First-principles data

Compound; Space group; Functional; Near-Fermi-level density of states (DOS, window half-width ≈ 0.4 eV) [states/eV per atom]
Zr4Co7Ge6; Im-3m; PBE; 0.546
Se5 Sn4 Te3; No. 8; r2SCAN+rVV10; 0.268